* Mg6YAg4 (#187): DFT (r2SCAN) electronic density of states near the Fermi level (within about 0.4 eV) 0.405 states/eV per atom
* Li2HgSiSe4 (I-42m), (100) surface, 5.7 Å film: EV93 ionization energy 5.0 eV
* Li2MgCl4 (Cmmm), Sb substituting for Mg, 1 in 4: PBE0-1/3 computed electronic gap between occupied and empty levels 3.139 eV, total spin magnetic moment of the cell 1 Bohr magnetons, highest spin moment of any atom 0.616 Bohr magnetons
* Mg2Fe3P (#166), Zn on the Fe site, 1 in 12: DFT (r2SCAN) (remark: not the ground state) electronic density of states near the Fermi level (within about 0.4 eV) 0.608 states/eV per atom, degree of spin polarisation around EF -36.62 %, total spin magnetic moment of the cell 23.75 Bohr magnetons, highest spin moment of any atom 2.486 Bohr magnetons
* Co3Cu3Al8 (#2): DFT-PBEsol (remark: doubtful: it relaxed to a cell whose proportions differ from the given one's by over 8%) electronic density of states near the Fermi level (within about 0.4 eV) 0.378 states/eV per atom
* Ti6C5, (110) slab, about 9 Å thick, with Nb for the outermost Ti: HISS computed electronic band gap 0.0 eV
* W5Mo3 (#123), neutral missing Mo atom (site 2 of 2), 32-atom cell, Mo-rich: hybrid DFT (HSE06) (remark: doubtful: it includes the strain energy of another functional's geometry) ΔEf 4.3 eV
* Ti6CoCu(1 0 0) slab (#139), 8.4 Å film: r²SCAN+rVV10 electronic density of states near the Fermi level (within about 0.2 eV) 1.187 states/eV per atom
* NiPt3Cu12 (#229): DFT-PBEsol electronic density of states near the Fermi level (within about 0.4 eV) 0.561 states/eV per atom, mixing enthalpy with respect to Pm-3m PtCu3 and Pm-3m NiCu3 5.891 meV/atom
* Rb2Cu2TiTe4 (C222), Cd substituting for Cu (site 2 of 2), 1 in 8: MACE-MPA-0 (machine-learned potential) substitutional energy -0.1 eV
* Sn2SiGeN4 (#8): hybrid DFT (HSE06) directional harmonic mean hole mass ⟨1/mh*⟩⁻¹ 0.614 mₑ
* CrTiZrN3 (I4mm): DFT (LDA) electronic density of states near the Fermi level (within about 0.2 eV) 0.396 states/eV per atom, degree of spin polarisation around EF 2.08 %, highest spin moment of any atom 2.324 Bohr magnetons
* RhPtNi2 (I-4m2), (100) surface, 3.6 Å film: PBEsol+SOC electronic density of states near the Fermi level (within about 0.2 eV) 1.796 states/eV per atom, highest spin moment of any atom 0.830 Bohr magnetons, maximum on-site orbital magnetic moment (absolute value) 0.082 Bohr magnetons
* Ba2CaIn2Sb4(0 1 0) slab (#12), 7.7 Å film: DFT (r2SCAN) surface energy 0.6 J m-2
* Cs2IrClBr5(1 0 0) slab (#107), 14.7 Å film: DFT (r2SCAN) mean nearest-neighbour distance 2.723 Å, film thickness measured between the outermost atomic centers 14.66 Å, shortest interatomic contact 2.349 Å
* CaRuO3(11-20) slab (#167), 11.0 Å film: SevenNet-l3i5 (machine-learned potential) surface energy 1.0 J m-2
* Ti2Ru (I4/mmm), Ta substituting for Ti, 1 in 18: DFT (LDA) electronic density of states near the Fermi level (within about 0.4 eV) 0.949 states/eV per atom
* AgMnSe2 (#160), Ga on the Mn site, 1 in 7: hybrid DFT (HSE06) (remark: not the ground state) electronic density of states near the Fermi level (within about 0.4 eV) 0.232 states/eV per atom, degree of spin polarisation around EF 99.29 %, total spin magnetic moment of the cell 24 Bohr magnetons, highest spin moment of any atom 4.201 Bohr magnetons
* NiAgCu3 (#8): hybrid DFT (HSE06) computed electronic band gap 0.0 eV
* Ag5Cu3 (#12), Co on the Cu site (12-fold site), 1 in 9: DFT-PBEsol degree of spin polarisation around EF -24.69 %, total spin magnetic moment of the cell 1.555 Bohr magnetons, highest spin moment of any atom 1.537 Bohr magnetons
* RhPd4(10-11) slab (#166), 7.1 Å film: DFT (r2SCAN) mean nearest-neighbour distance 2.654 Å, film thickness measured between the outermost atomic centers 6.333 Å, shortest interatomic contact 2.594 Å
* Sr2ZnNAs (P21/m), (010) surface, 4.0 Å film: DFT-PBEsol surface energy 0.9 J m-2
* Rb3BAs2 (#15), Ga on the B site, 25% Ga: hybrid DFT (HSE06) computed largest Eg near the Fermi energy 1.811 eV, computed electronic gap between occupied and empty levels 1.811 eV
* SrBiBS4 (#12): PBEsol+D3(BJ) (remark: doubtful: it includes the strain energy of another functional's geometry) heat of formation -1.0 eV/atom